3C-SiC (space group F4̄3m), Si-on-C antisite defect, 3C polytype, charge +1, spin 1/2, about Cs symmetry, nucleus: C with 4 Si at 1.85 to 1.90 Å, 3.18 Å from the atom with the most spin
functional: HSE
smallest-magnitude principal component of the carbon-13 HFC tensor: 2.57 MHz
principal ¹³C hyperfine coupling constant of intermediate magnitude: 2.97 MHz
largest-magnitude principal component of the carbon-13 HFC tensor: 22.8 MHz
core-polarization contribution to the ¹³C isotropic hyperfine coupling constant: -7.33 MHz

amorphous In-Ga-Zn oxide (In:Ga:Zn = 5:1:3), O atom (bonded to 3 In and 1 Zn; 3.30 Å from the defect) at an O vacancy with one H 3.0 Å away (charge -1; as H on metal; the missing O was bonded to 1 Ga and 2 Zn; the metals nearest to the vacant site are Ga at 1.6 Å, Zn at 1.7 Å, Zn at 2.0 Å, Zn at 3.0 Å and Zn at 3.2 Å)
functional: LAK on r2SCAN geometries
remark: such values missed their lab check; a learned potential made the glass; it may ionize in a larger cell; metals trap two of the electrons, and in HSE06 such forms are almost never as stable as charge +1
oxygen-17 quadrupolar coupling C_Q: 1.56 MHz

elementary step Si₃H₈* → SiH₃SiH₂SiH₂* + H* on NiSi(111) (Ni/Si termination, CH₂CHCH₂ precoverage 1.7 nm⁻²), 1.16 nm² cell
functional: harmonic transition-state theory on RPBE//rev-vdW-DF2
remark: the saddle has no imaginary mode on a rigid slab; the saddle is mainly another motion than the bond's breaking; the reactant is unbound in this method, so this means little
log10 of the forward rate coefficient in s⁻¹ at 200 °C: 9.9
log10 of the forward rate coefficient in s⁻¹ at 300 °C: 10.3
log10 of the forward rate coefficient in s⁻¹ at 400 °C: 10.6

AlClI2 adsorbed on Al/Cu-terminated θ-CuAl2(101)
functional: r2SCAN+rVV10//rev-vdW-DF2
remark: the same calculation in rev-vdW-DF2 missed its lab check; some starts fell apart, so it may be short-lived
surface binding energy of the adsorbate, E_b (negative if bound): -2.10 eV
formation energy w.r.t. Al(s) + HCl(g) + HI(g) + H₂(g): -5.03 eV

N₂ on Al-terminated Ni₂Al₃(101̄1)
functional: r2SCAN+rVV10//rev-vdW-DF2
remark: the same calculation in rev-vdW-DF2 missed its lab check on binding energies
ΔG of adsorption at 200 °C and a pressure of 10 Pa, harmonic adsorbate model: -0.14 eV
ΔG of adsorption at 300 °C and a pressure of 10 Pa, harmonic adsorbate model: 0.12 eV
ΔG of adsorption at 400 °C and a pressure of 10 Pa, harmonic adsorbate model: 0.37 eV

amorphous In-Ga-Zn oxide (In:Ga:Zn = 2:3:1), O atom (neighbours Ga at 1.85 Å (which has 5 O), Ga at 1.89 Å (5 O), Zn at 2.18 Å (4 O); 2.87 Å from the defect) at an O vacancy holding one H (charge -1; as H on metal; the missing O was bonded to 1 In, 1 Ga and 1 Zn; nearest metals In at 1.8 Å, Zn at 2.1 Å, Ga at 2.3 Å, In at 3.2 Å and In at 3.3 Å)
functional: HSE06 on r2SCAN geometries
remark: such values missed their lab check; a learned potential made the glass; it may ionize in a larger cell; metals trap two of the electrons, and in HSE06 such forms are almost never as stable as charge +1; includes a lasting rearrangement of the glass
oxygen-17 quadrupolar coupling C_Q: 6.34 MHz
quadrupolar asymmetry parameter η_Q: 0.57

cubic BN, pair made of a Si substitutional on B and a B vacancy, charge 0, spin 1, about Cs symmetry, nucleus: B with 4 N at 1.53 to 1.58 Å, 1.53 Å from the atom with the most spin, mean of 2 alike
functional: HSE
remark: in a test radical the isotropic part was over 25% off the all-electron value
smallest-magnitude principal value of the ¹¹B hyperfine tensor: -6.62 MHz
principal ¹¹B hyperfine coupling constant with the second-largest absolute value: -10.9 MHz
largest-magnitude principal value of A(¹¹B): -11.7 MHz
core contribution to A_iso(¹¹B): 0.97 MHz

alpha-Al₂O₃ (space group R3̄c), Na substitutional on Al, net spin 2 μB at charge 0 and 1 μB at charge -1
functional: HISS
remark: such values missed their lab check
PL band width W(0 K) for electron capture by the 0 state: 0.83 eV